Calculated properties

r2SCAN run on CaPd2P2 (I4/mmm) finished: relative increase in electrical resistivity with temperature at 300 K = 0.36 % per K, electrical resistivity at 77 K = 3.5 μΩ·cm, lowest 8 nm nanowire resistivity among the three axes at 300 K = 20 μΩ·cm, current-weighted average electron MFP ⟨ℓ⟩ at 300 K = 7.2 nm, Drude relaxation time at 300 K = 9.4 fs, electronic heat conductivity λ_e at 300 K by the Wiedemann–Franz–Lorenz law = 36 W/(m K)
PBEsol + spin-orbit coupling run on Ta4Nb4Ru (I4/mmm) finished: relative increase in electrical resistivity with temperature at 300 K = 0.36 % per K, electrical resistivity at 77 K = 3.3 μΩ·cm, lowest 8 nm nanowire resistivity among the three axes at 300 K = 20 μΩ·cm, current-weighted average electron MFP ⟨ℓ⟩ at 300 K = 4.3 nm, Drude relaxation time at 300 K = 7.1 fs, electronic heat conductivity λ_e at 300 K by the Wiedemann–Franz–Lorenz law = 33 W/(m K)
PBEsol + spin-orbit coupling run on Hf2Si (I4/mcm) finished: relative increase in electrical resistivity with temperature at 300 K = 0.37 % per K, electrical resistivity at 77 K = 3.8 μΩ·cm, lowest 8 nm nanowire resistivity among the three axes at 300 K = 22 μΩ·cm, current-weighted average electron MFP ⟨ℓ⟩ at 300 K = 9.1 nm, Drude relaxation time at 300 K = 17 fs, electronic heat conductivity λ_e at 300 K by the Wiedemann–Franz–Lorenz law = 31 W/(m K)
PBEsol + spin-orbit coupling run on Sc2Ni2Sn (P4/mbm) finished: relative increase in electrical resistivity with temperature at 300 K = 0.36 % per K, electrical resistivity at 77 K = 4.3 μΩ·cm, lowest 8 nm nanowire resistivity among the three axes at 300 K = 19 μΩ·cm, current-weighted average electron MFP ⟨ℓ⟩ at 300 K = 4.8 nm, Drude relaxation time at 300 K = 10 fs, electronic heat conductivity λ_e at 300 K by the Wiedemann–Franz–Lorenz law = 27 W/(m K)
r2SCAN run on HfRuIrIn (F-43m) finished: relative increase in electrical resistivity with temperature at 300 K = 0.36 % per K, electrical resistivity at 77 K = 2.2 μΩ·cm, lowest 8 nm nanowire resistivity among the three axes at 300 K = 110 μΩ·cm, current-weighted average electron MFP ⟨ℓ⟩ at 300 K = 91 nm, Drude relaxation time at 300 K = 140 fs, electronic heat conductivity λ_e at 300 K by the Wiedemann–Franz–Lorenz law = 52 W/(m K)
PBEsol + spin-orbit coupling run on LaRhIr (Imma) finished: relative increase in electrical resistivity with temperature at 300 K = 0.35 % per K, electrical resistivity at 77 K = 13 μΩ·cm, lowest 8 nm nanowire resistivity among the three axes at 300 K = 87 μΩ·cm, current-weighted average electron MFP ⟨ℓ⟩ at 300 K = 4.3 nm, Drude relaxation time at 300 K = 12 fs, electronic heat conductivity λ_e at 300 K by the Wiedemann–Franz–Lorenz law = 11 W/(m K)
r2SCAN run on SrCu2Ga (R-3m) finished: relative increase in electrical resistivity with temperature at 300 K = 0.35 % per K, electrical resistivity at 77 K = 2.9 μΩ·cm, lowest 8 nm nanowire resistivity among the three axes at 300 K = 16 μΩ·cm, current-weighted average electron MFP ⟨ℓ⟩ at 300 K = 8.8 nm, Drude relaxation time at 300 K = 10 fs, electronic heat conductivity λ_e at 300 K by the Wiedemann–Franz–Lorenz law = 51 W/(m K)
PBEsol + spin-orbit coupling run on Ti2Ir3In2 (R-3m) finished: relative increase in electrical resistivity with temperature at 300 K = 0.36 % per K, electrical resistivity at 77 K = 3.9 μΩ·cm, lowest 8 nm nanowire resistivity among the three axes at 300 K = 43 μΩ·cm, current-weighted average electron MFP ⟨ℓ⟩ at 300 K = 10 nm, Drude relaxation time at 300 K = 19 fs, electronic heat conductivity λ_e at 300 K by the Wiedemann–Franz–Lorenz law = 30 W/(m K)
PBEsol + spin-orbit coupling run on Sr2NiCuSb2 (P-6m2) finished: relative increase in electrical resistivity with temperature at 300 K = 0.35 % per K, electrical resistivity at 77 K = 4.5 μΩ·cm, lowest 8 nm nanowire resistivity among the three axes at 300 K = 29 μΩ·cm, current-weighted average electron MFP ⟨ℓ⟩ at 300 K = 10 nm, Drude relaxation time at 300 K = 20 fs, electronic heat conductivity λ_e at 300 K by the Wiedemann–Franz–Lorenz law = 30 W/(m K)
r2SCAN run on LaNi4B (P6/mmm) finished: relative increase in electrical resistivity with temperature at 300 K = 0.38 % per K, electrical resistivity at 77 K = 4.0 μΩ·cm, lowest 8 nm nanowire resistivity among the three axes at 300 K = 19 μΩ·cm, current-weighted average electron MFP ⟨ℓ⟩ at 300 K = 6.7 nm, Drude relaxation time at 300 K = 16 fs, electronic heat conductivity λ_e at 300 K by the Wiedemann–Franz–Lorenz law = 28 W/(m K)
r2SCAN run on Ag2Al5 (R-3m) finished: relative increase in electrical resistivity with temperature at 300 K = 0.38 % per K, electrical resistivity at 77 K = 0.88 μΩ·cm, lowest 8 nm nanowire resistivity among the three axes at 300 K = 15 μΩ·cm, current-weighted average electron MFP ⟨ℓ⟩ at 300 K = 14 nm, Drude relaxation time at 300 K = 11 fs, electronic heat conductivity λ_e at 300 K by the Wiedemann–Franz–Lorenz law = 100 W/(m K)
r2SCAN run on MoAs2 (C2/m) finished: relative increase in electrical resistivity with temperature at 300 K = 0.37 % per K, electrical resistivity at 77 K = 8.2 μΩ·cm, lowest 8 nm nanowire resistivity among the three axes at 300 K = 46 μΩ·cm, current-weighted average electron MFP ⟨ℓ⟩ at 300 K = 4.7 nm, Drude relaxation time at 300 K = 10 fs, electronic heat conductivity λ_e at 300 K by the Wiedemann–Franz–Lorenz law = 12 W/(m K)
PBEsol run on Ca4Pd5P5 (Cmcm) finished: relative increase in electrical resistivity with temperature at 300 K = 0.37 % per K, electrical resistivity at 77 K = 7.1 μΩ·cm, lowest 8 nm nanowire resistivity among the three axes at 300 K = 42 μΩ·cm, current-weighted average electron MFP ⟨ℓ⟩ at 300 K = 5.8 nm, Drude relaxation time at 300 K = 11 fs, electronic heat conductivity λ_e at 300 K by the Wiedemann–Franz–Lorenz law = 15 W/(m K)
r2SCAN run on SrRuB (P4/nmm) finished: relative increase in electrical resistivity with temperature at 300 K = 0.40 % per K, electrical resistivity at 77 K = 2.6 μΩ·cm, lowest 8 nm nanowire resistivity among the three axes at 300 K = 24 μΩ·cm, current-weighted average electron MFP ⟨ℓ⟩ at 300 K = 11 nm, Drude relaxation time at 300 K = 21 fs, electronic heat conductivity λ_e at 300 K by the Wiedemann–Franz–Lorenz law = 38 W/(m K)
r2SCAN run on ThCr2Si2-type SrCo2Si2 (I4/mmm) finished: relative increase in electrical resistivity with temperature at 300 K = 0.39 % per K, electrical resistivity at 77 K = 2.0 μΩ·cm, lowest 8 nm nanowire resistivity among the three axes at 300 K = 25 μΩ·cm, current-weighted average electron MFP ⟨ℓ⟩ at 300 K = 14 nm, Drude relaxation time at 300 K = 23 fs, electronic heat conductivity λ_e at 300 K by the Wiedemann–Franz–Lorenz law = 48 W/(m K)
PBEsol + spin-orbit coupling run on CaSb2 (P21/m) finished: relative increase in electrical resistivity with temperature at 300 K = 0.34 % per K, electrical resistivity at 77 K = 7.7 μΩ·cm, lowest 8 nm nanowire resistivity among the three axes at 300 K = 46 μΩ·cm, current-weighted average electron MFP ⟨ℓ⟩ at 300 K = 7.4 nm, Drude relaxation time at 300 K = 7.0 fs, electronic heat conductivity λ_e at 300 K by the Wiedemann–Franz–Lorenz law = 21 W/(m K)
r2SCAN run on PtAuAl4 (P4/mmm) finished: relative increase in electrical resistivity with temperature at 300 K = 0.38 % per K, electrical resistivity at 77 K = 0.94 μΩ·cm, lowest 8 nm nanowire resistivity among the three axes at 300 K = 18 μΩ·cm, current-weighted average electron MFP ⟨ℓ⟩ at 300 K = 15 nm, Drude relaxation time at 300 K = 12 fs, electronic heat conductivity λ_e at 300 K by the Wiedemann–Franz–Lorenz law = 110 W/(m K)
PBEsol + spin-orbit coupling run on TiNb5Ir2 (P-4m2) finished: relative increase in electrical resistivity with temperature at 300 K = 0.37 % per K, electrical resistivity at 77 K = 3.4 μΩ·cm, lowest 8 nm nanowire resistivity among the three axes at 300 K = 33 μΩ·cm, current-weighted average electron MFP ⟨ℓ⟩ at 300 K = 5.6 nm, Drude relaxation time at 300 K = 12 fs, electronic heat conductivity λ_e at 300 K by the Wiedemann–Franz–Lorenz law = 28 W/(m K)
PBEsol + spin-orbit coupling run on Sc2Pt (Pnma) finished: relative increase in electrical resistivity with temperature at 300 K = 0.36 % per K, electrical resistivity at 77 K = 29 μΩ·cm, lowest 8 nm nanowire resistivity among the three axes at 300 K = 140 μΩ·cm, current-weighted average electron MFP ⟨ℓ⟩ at 300 K = 1.7 nm, Drude relaxation time at 300 K = 8.8 fs, electronic heat conductivity λ_e at 300 K by the Wiedemann–Franz–Lorenz law = 4.5 W/(m K)
r2SCAN run on CaPt5 (P6/mmm) finished: relative increase in electrical resistivity with temperature at 300 K = 0.34 % per K, electrical resistivity at 77 K = 3.6 μΩ·cm, lowest 8 nm nanowire resistivity among the three axes at 300 K = 18 μΩ·cm, current-weighted average electron MFP ⟨ℓ⟩ at 300 K = 7.4 nm, Drude relaxation time at 300 K = 11 fs, electronic heat conductivity λ_e at 300 K by the Wiedemann–Franz–Lorenz law = 42 W/(m K)
r2SCAN run on Sr2Cu6P5 (I4/mmm) finished: relative increase in electrical resistivity with temperature at 300 K = 0.36 % per K, electrical resistivity at 77 K = 6.7 μΩ·cm, lowest 8 nm nanowire resistivity among the three axes at 300 K = 73 μΩ·cm, current-weighted average electron MFP ⟨ℓ⟩ at 300 K = 9.6 nm, Drude relaxation time at 300 K = 14 fs, electronic heat conductivity λ_e at 300 K by the Wiedemann–Franz–Lorenz law = 20 W/(m K)
PBEsol + spin-orbit coupling run on HfMo2 (Fd-3m) finished: relative increase in electrical resistivity with temperature at 300 K = 0.37 % per K, electrical resistivity at 77 K = 1.6 μΩ·cm, lowest 8 nm nanowire resistivity among the three axes at 300 K = 28 μΩ·cm, current-weighted average electron MFP ⟨ℓ⟩ at 300 K = 10 nm, Drude relaxation time at 300 K = 15 fs, electronic heat conductivity λ_e at 300 K by the Wiedemann–Franz–Lorenz law = 60 W/(m K)
r2SCAN run on Ti2InN MAX phase finished: relative increase in electrical resistivity with temperature at 300 K = 0.42 % per K, electrical resistivity at 77 K = 2.9 μΩ·cm, lowest 8 nm nanowire resistivity among the three axes at 300 K = 54 μΩ·cm, current-weighted average electron MFP ⟨ℓ⟩ at 300 K = 6.7 nm, Drude relaxation time at 300 K = 13 fs, electronic heat conductivity λ_e at 300 K by the Wiedemann–Franz–Lorenz law = 22 W/(m K)
PBEsol + spin-orbit coupling run on HfTi2N (Cmmm) finished: relative increase in electrical resistivity with temperature at 300 K = 0.42 % per K, electrical resistivity at 77 K = 2.0 μΩ·cm, lowest 8 nm nanowire resistivity among the three axes at 300 K = 30 μΩ·cm, current-weighted average electron MFP ⟨ℓ⟩ at 300 K = 10 nm, Drude relaxation time at 300 K = 21 fs, electronic heat conductivity λ_e at 300 K by the Wiedemann–Franz–Lorenz law = 39 W/(m K)